Calculated properties

r²SCAN0+SOC gives rhombohedral AlLuO6Y2 in R-3 ((10-10) plane strained biaxially by +2%) a calculated smallest direct gap of 7.014 eV.

SCAN0 gives CaSnTe2 in P4/mmm a calculated smallest direct gap of 1.217 eV.